HSE06 on r²SCAN geometries (VASP) gives interstitial nickel at a coherent (111) twin boundary in germanium (Ge) (Fd-3m, cubic) (charge 0, relative to its lowest site in the bulk) (remark: not checked against measurements) a relative energy of the site adjacent to 6 germanium atoms at a distance of 0.0 Å from the middle of the fault of -0.118 eV. r²SCAN (VASP) predicts that one Ge atom replacing one Si atom at the (5,3)-type triple Shockley SF on (0001) in silicon carbide (SiC) (P6₃mc, hexagonal) (4H polytype, Zhdanov numbers counted towards the Si face, charge 0, relative to its hexagonal site in the bulk) (remark: not checked against measurements) has a site energy at 0.9 Å from the fault center toward the anion face (cubic stacking) of 0.021 eV, a site energy at 1.6 Å from the fault center toward the cation face (hexagonal stacking) of 0.000 eV, a site energy at 3.5 Å from the fault center toward the anion face (cubic stacking) of 0.018 eV, an E_seg (cubic stacking, 4.1 Å from the fault midplane toward the cation face) of 0.031 eV and a site energy at 13.5 Å from the fault center toward the anion face (cubic stacking) of 0.034 eV. r²SCAN (VASP) predicts that N substituting for P at the (111) coherent twin boundary in indium phosphide (InP) (F-43m, cubic) (a rotation twin, charge 0, relative to its site in the bulk) (remark: not checked against measurements) has a site energy at 1.3 Å from the fault center toward the cation face (hexagonal stacking) of -0.010 eV, a site energy at 2.1 Å from the fault center toward the anion face (cubic stacking) of 0.008 eV, an E_seg (cubic stacking, 4.7 Å from the fault midplane toward the cation face) of 0.002 eV and a site energy at 5.6 Å from the fault center toward the anion face (cubic stacking) of 0.000 eV. r²SCAN (VASP) predicts that C on Si's site at the coherent twin boundary on (111) in Si (Fd-3m) (charge 0, relative to its site in the bulk) (remark: not checked against measurements) has an E_seg (hexagonal stacking, 1.2 Å from the fault midplane) of 0.049 eV, an E_seg (cubic stacking, 2.0 Å from the fault midplane) of 0.001 eV, an E_seg (cubic stacking, 4.3 Å from the fault midplane) of 0.015 eV, an E_seg (cubic stacking, 5.1 Å from the fault midplane) of -0.003 eV and an E_seg (cubic stacking, 7.5 Å from the fault midplane) of 0.002 eV. HSE06 on r²SCAN geometries (VASP) predicts that B on Ga's site at the coherent twin boundary on (111) in GaAs (F-43m) (a rotation twin, charge 0, relative to its site in the bulk) (remark: not checked against measurements) has an E_site (hexagonal stacking, 1.2 Å from the fault midplane toward the anion face) of 0.043 eV and an E_seg (cubic stacking, 2.0 Å from the fault midplane toward the cation face) of -0.011 eV. PBEsol on rescaled r²SCAN geometries (VASP) predicts that Mg substituting for Al at an intrinsic stacking fault (ISF) on (111) in aluminum antimonide (AlSb) (F-43m, cubic) (charge -1, relative to its site in the bulk on the polar fault's lower-energy side) (remark: not checked against measurements; uncertain by about 0.005 eV from the potential step across the fault) has a site energy at 0.5 Å from the fault center toward the cation face (hexagonal stacking) of -0.021 eV and an E_site (hexagonal stacking, 3.1 Å from the fault midplane toward the anion face) of -0.017 eV. RPBE on rescaled r²SCAN geometries (VASP) gives substitutional Cu on the Al sublattice at an anti-phase boundary on (111) in scandium trialuminide (Al₃Sc) (Pm-3m, cubic) (with a shift of 1/2[1-10], relative to its site in the bulk) (remark: not checked against measurements) a site energy at 1.1 Å from the fault center with 8 Al and 4 Sc neighbors of 0.258 eV and a site energy at 1.1 Å from the fault center with 9 Al and 3 Sc neighbors of 0.138 eV. PBEsol on rescaled r²SCAN geometries (VASP) gives Mg substituting for Ga at an intrinsic stacking fault (ISF) on (111) in gallium phosphide (GaP) (F-43m, cubic) (charge -1, relative to its site in the bulk on the polar fault's lower-energy side) (remark: not checked against measurements; uncertain by about 0.005 eV from the potential step across the fault) a site energy at 0.4 Å from the fault center toward the cation face (hexagonal stacking) of -0.045 eV and an E_site (hexagonal stacking, 2.8 Å from the fault midplane toward the anion face) of -0.022 eV.